Computed values

| Formula | Space group | Case | Method | Remark | Result |
|---|---|---|---|---|---|
| gaseous c-Si5H10 | - | name: cyclopentasilane | CCSD(T)//ωB97X-D3(BJ) | - | ionization energy without geometry relaxation 9.44 eV; adiabatic ionization energy 8.85 eV; adiabatic electron affinity (AEA) 0.28 eV |
| B + Al system (two neutral atoms in free space) | - | head-on impact, CM-frame energies, lowest electronic state obtained | scalar-relativistic PBE0 | not checked against measurements | distance of closest approach r_0 at E = 1000 eV 0.2588 angstrom; distance of closest approach r_0 at E = 3000 eV 0.1388 angstrom |
| monoclinic Ga2O3 | - | interstitial hydrogen (H_i), in the lowest-lying minimum on its diffusion path | r²SCAN | not checked against measurements | lowest principal value of the defect elastic dipole, q = +1, Fermi energy at the valence-band maximum (expansion positive) 2.4 eV; intermediate principal double-force moment of the defect (elastic dipole, positive = expansive), charge +1, Fermi level at the top of the valence band 2.5 eV; most positive principal value of the elastic dipole tensor for charge state +1, Fermi level pinned at the VBM (positive for an expansive defect) 4.2 eV |
| amorphous InGaZnO4 with an OH coverage of 6.9 nm⁻² | - | etch step *Ga + *OH + HCl(g) + H2O(g) → *Ga-Cl + H2O(g) + H2O(g) (HCl turning OH into H2O, with H2O as the proton's relay, with its Cl going to Ga), A = 1.16 nm² per surface cell | rev-vdW-DF2//r²SCAN+rVV10 | not checked against measurements; one patch of a glass that a learned potential made; the surface is metastable, as it has a lower form | total binding energy of the two co-adsorbed molecules before reaction (negative if bound) -1.03 eV; E_rxn, isolated reactants to isolated products -0.76 eV; lowest reaction energy found among the sites, separated reactants to separated products -0.75 eV; energy of the adsorbed product state with respect to the separated reactants -1.75 eV; energy to desorb both gaseous products 0.99 eV |
| adsorbed HCOOH on Rh(211) | - | - | r²SCAN+rVV10//rev-vdW-DF2 | the same calculation in rev-vdW-DF2 missed its lab check on binding energies; the slab's lower magnetic state isn't used | harmonic Gibbs free energy of adsorption at 10 Pa and 200 °C -0.01 eV; harmonic Gibbs free energy of adsorption at 10 Pa and 300 °C 0.23 eV; harmonic Gibbs free energy of adsorption at 10 Pa and 400 °C 0.46 eV |
| gas-phase dissociation SiEt(NMe2) → Si(NMe2) + C2H5 | - | - | ωB97M-V//ωB97X-D3(BJ) | not checked against measurements | ΔE_diss(0 K) 2.94 eV |
| the gas-phase dissociative ionization e⁻ + Cu(acac)2 → Cu(acac) + acac⁺ (rearranged) + 2 e⁻ | - | acac: acetylacetonato | r²SCAN-D4//ωB97X-D3(BJ) | not checked against measurements | E_th (thermochemical, 0 K) 11.88 eV |
| 4-atom copper cluster supported on monolayer SnS2 in the 1T phase | - | lowest-energy structure found, unreacted with the surface | HSE06+D3(BJ)//r²SCAN+rVV10 | the same calculation in r2SCAN+rVV10 missed its lab check; rests on an intact structure that is metastable against reacting with the surface; the flat form isn't level | −E_form per atom of the adsorbed cluster, relative to isolated adatoms (positive = stable) -0.24 eV; binding energy per atom relative to free atoms (positive = bound) 2.43 eV; fragmentation energy into adsorbed clusters of 2 and 2 atoms -0.52 eV |
| gas-phase reaction Sn(NiPr2)4 → SnH(NiPr2)3 + iPrN=CMe2 | - | - | PBE0-D3(BJ) | not checked against measurements | ΔrH(298 K) 26.9 kJ mol⁻¹; entropy of reaction at 298 K and 1 bar 243 J/(mol K) |
| gas-phase dissociative ionization e⁻ + Pt(cod) → Pt⁺ + cod + 2 e⁻ | - | cod: 1,5-cyclooctadiene | r²SCAN-D4//ωB97X-D3(BJ) | not checked against measurements; includes a large, rough spin-orbit shift | E_th (thermochemical, 0 K) 11.99 eV |
| polar orthorhombic (Pca21) HfO2 with Sn on 3.12% of the cation sites and uncompensated vacancies on 1.56% of the O sites | - | stress-free, one quasi-random Hf31SnO63 cell | HSE06 on r²SCAN+rVV10 geometries | not checked against measurements | calculated energy gap (counting any defect levels) 3.87 eV |
| cubic Y2O3 | - | vacancy–silicon complex (V_O–Si_Y), charge-state-specific ground-state geometry | r²SCAN | not checked against measurements | relaxation volume in charge state +1 with the Fermi level at the valence band maximum -9.0 Å³; relaxation volume for q = +1, E_F at the CBM -4.6 Å³; lower bound over defect orientations of the formation energy change per unit tensile biaxial strain in the (001) plane, charge +1, Fermi level at VBM 38 meV/%; maximum dE_f/dε over defect orientations for biaxial tensile strain in the (001) plane, q = +1, E_F at the VBM 105 meV/%; minimum ∂E_form/∂ε over orientations, uniaxial tension along [110] with lateral relaxation, charge state +1, Fermi level at E_v 4 meV/%; maximum strain derivative of the defect formation energy over orientations, uniaxial tension along [110], charge state +1, Fermi level at the VBM 62 meV/% |
| AlN(0001) fully covered by NH2 and NH3 in a 3:1 ratio, one per top Al site | - | tetrakis(dimethylamido)hafnium adsorbed, slab cell with a surface area of 1.00 nm² | ωB97M-V//r²SCAN+rVV10 | not checked against measurements; the polar slab has an unscreened field | molecular adsorption energy (negative if bound) -0.89 eV |
| β-Si3N4(0001) surface with 6.0 NH2 and 6.0 NH groups per nm² | - | N atom (in C4H15HfN4; bonded to 2 C and Hf; one of 2 alike) of the adsorbed product of the step N-Hf(NMe2)3* + N2H4 → N-Hf(NMe2)2(NHNH2)* + HNMe2 (earlier: Hf(NMe2)4 binds at N-H and loses NMe2 as HNMe2), surface coverage 0.67 nm⁻² | HSE06 ΔSCF on r²SCAN+rVV10 geometries | its lab check passed, but had no case like this; the product may have lower forms | N 1s binding energy (referenced to the vacuum level of the adsorbate-free surface, calibrated to one measured line) 401.23 eV; ΔBE(N 1s) vs. the substrate peak 0.80 eV |
| CH2CHCCH adsorbed on Ir(211) | - | - | detailed balance with unit sticking on RPBE//rev-vdW-DF2 | the same calculation in rev-vdW-DF2 missed its lab check on binding energies | log10 of the thermal desorption rate constant k_des in s⁻¹ at 200 °C -10.1; log10 of the thermal desorption rate constant k_des in s⁻¹ at 300 °C -4.9; log10 of the thermal desorption rate constant k_des in s⁻¹ at 400 °C -1.3 |
| nickel silicide NiSi | No. 62 | freestanding (001) thin film (t = 0.84 nm), 12-atomic-layer slab, both surfaces Si-terminated, unrelaxed spacing of 0.59 Å to the subsurface Ni layer, ordered Cl adlayer (5.9 atoms/nm²) on the top surface, T = 300 K, transport along [010] | r²SCAN | not checked against measurements | ballistic conductance per unit width at E − E_F = -0.2 eV 6.17 G₀/nm; ballistic conductance per unit width at E − E_F = -0.1 eV 5.82 G₀/nm; ballistic conductance per unit width at E − E_F = +0.1 eV 6.69 G₀/nm; ballistic conductance per unit width at E − E_F = +0.2 eV 6.34 G₀/nm |
| one Bi atom on free-standing monolayer 1T-TiS2 with two S vacancies, one in each face and as close as they can be | - | where it lands, in a periodic sheet of 46 atoms | r²SCAN+rVV10 | - | Φ (atom side) 5.43 eV |
| Sc + Tl system (two neutral atoms in free space) | - | most stable electronic state found | scalar-relativistic r²SCAN | - | energy separation of the two lowest-lying electronic configurations found at an internuclear distance of 0.45 Å 0.75 eV; energy separation of the two lowest-lying electronic configurations found at an internuclear distance of 0.5 Å 0.90 eV; energy separation of the two lowest-lying electronic configurations found at an internuclear distance of 0.6 Å 0.04 eV; energy separation of the two lowest-lying electronic configurations found at an internuclear distance of 0.9 Å 0.21 eV; energy separation of the two lowest-lying electronic configurations found at an internuclear distance of 1 Å 0.09 eV; energy separation of the two lowest-lying electronic configurations found at an internuclear distance of 1.1 Å 0.01 eV |
| Nb(110) with 3.3 F per nm² on its terrace | - | etch step *NbF3 + *F → NbF4(g) (the Nb is an adatom, and takes F from the terrace), 1.23 nm² cell | rev-vdW-DF2//r²SCAN+rVV10 | not checked against measurements; the open-shell product is less sure; the product is barely a minimum | energy of the desorbed gaseous product relative to its adsorbed state 2.77 eV |
| gas-phase dissociative electron attachment e⁻ + OiPr → iPr + O⁻ | - | parent molecule: isopropoxyl radical | ωB97M-V//ωB97X-D3(BJ) | not checked against measurements | E_th (thermochemical, 0 K) 2.50 eV |
| amorphous In-Ga-Zn-O (In:Ga:Zn = 4:1:1) | - | Ga atom (bonded to 5 O; 3.95 Å from the defect) at an O vacancy holding one H (charge +1; as H on metal; the missing O was bonded to 3 In and 1 Ga; nearest metals In at 2.1 Å, Ga at 2.2 Å, In at 2.3 Å, In at 2.7 Å and Zn at 3.0 Å) | r²SCAN | not checked against measurements; a learned potential made the glass; without the cell's charged background, about 0.2 eV higher per unit of positive charge; with the core hole its sign may differ | initial-state Ga 1s binding energy relative to the average for gallium in the defect-free film 0.41 eV; defect-induced initial-state shift in the Ga 1s binding energy of the same atom 0.16 eV |
| amorphous SiBCN with 8 at.% H (Si28B24N54C8H10 model) | - | reaction Si-N + H2O → Si-OH + H-N of one molecule with one Si-N bond, one representative bond, d(Si–N) = 1.71 Å, attacked Si bound to 3 N + 1 C, leaving N to 1 H + 2 Si, angles to the bond at N = 114°, 128° | r²SCAN on r²SCAN+rVV10 geometries | not checked against measurements; the glass is a bond-switching model; this glass's gap and easiest reactions may be those of defects | pre-reactive complex energy relative to the separated reactants (free molecule and empty glass) -0.47 eV |
| reaction AlH3* + CuI* → AlH3I* + Cu* on Cu(111) | - | - | rev-vdW-DF2 | this method missed its lab check; close to its periodic image, so may depend on the cell's size; the barrier may be too low, as DFT didn't follow the whole path; a lower minimum lies just before the saddle; no saddle was found on the path | E_a along the proposed path (from separately adsorbed reactants) 0.30 eV |
| Rb + Ba system (two neutral atoms in free space) | - | ΔE = E_pair − ΣE_atom, lowest electronic state identified | scalar-relativistic CCSD(T) | not checked against measurements | interaction energy ΔE_int at 1.6 Å 38.09 eV; interaction energy ΔE_int at 1.8 Å 20.88 eV; interaction energy ΔE_int at 2 Å 11.83 eV; interaction energy ΔE_int at 2.2 Å 6.832 eV; interaction energy ΔE_int at 2.4 Å 4.115 eV; interaction energy ΔE_int at 2.6 Å 2.639 eV |
| Mg/Ta co-doped tetragonal HfO2 (P42/nmc) with 6.25% Mg and 12.5% Ta on the cation sites | - | unstressed, disorder represented by a single Hf26Ta4Mg2O64 quasirandom cell | r²SCAN+rVV10 | the tetragonal cell is distorted, and is tetragonal only on average | mean Ta charge state from Bader partitioning, positive for electron loss 3.04 e; mean Hf charge state from Bader partitioning, positive for electron loss 2.73 e; mean Mg charge state from Bader partitioning, positive for electron loss 1.77 e; mean O charge state from Bader partitioning, positive for electron loss -1.36 e |
| 4H-SiC | No. 186 | cobalt atom occupying a silicon lattice site (Co_Si), Wyckoff 2b site, 4-fold coordinated by C, mean neighbour distance 1.89 Å | DD-RSH-CAM | - | nearest-neighbour Co–C distance, charge state -2 2.04 angstrom; Co off-site displacement, q = -2 0.00 angstrom |
| Ru(0001) (clean surface) | - | bis(ethylcyclopentadienyl)ruthenium adsorbed on a full inhibitor layer of hexanethiol (bound by HexSH → C6H13S* + ½ H2; 5.7 per nm²), slab cell with a surface area of 1.57 nm² | r²SCAN+rVV10 | - | d(C_mol···H_inh), shortest 2.62 angstrom; elevation of the precursor's Ru above the highest non-hydrogen atom of the undisturbed layer 3.9 angstrom; net Bader charge of the adsorbed molecule 0.01 e |
| monoclinic HfO2 | - | iron atom occupying a hafnium lattice site (Fe_Hf), M_tot = 5 μ_B at q = -1, M_tot = 4 μ_B at q = -2 | HISS | such values missed their lab check | emission bandwidth at 0 K for electron capture by a center of charge -1 0.58 eV |
| Al-terminated (100) surface of CsCl-type RuAl with one C adatom per supercell | - | 142 Å² surface supercell | r²SCAN | not checked against measurements; a wider cell would probably scatter more | k∥-conserving fraction of electron reflection 0.73; R_inter (fraction of electrons reflected into another band) 0.14 |
| gaseous Mo(OMe)3⁻ | - | anion of: trimethoxomolybdenum | ωB97M-V//ωB97X-D3(BJ) | - | 2S+1 (ground state) 3 |
| H-covered Si(111) | - | reaction GeH2(g) + H* → GeH3* (insertion in a surface bond) at a surface Si atom, 1.15 nm² cell | rev-vdW-DF2//r²SCAN+rVV10 | not checked against measurements | reactant adsorption energy (negative if bound) -0.88 eV; final-state energy referenced to the separated reactants -2.07 eV |
| Hf0.5Zr0.5O2, antipolar o-phase (Pbca), Ge on 3.12% of cation sites, 3.12% of O sites vacant and uncompensated | - | unstressed, disorder represented by a single Zr16Hf15GeO62 quasirandom cell | DFT-LDA | not checked against measurements | energy relative to the polar orthorhombic Pca2_1 phase -7.1 meV per formula unit |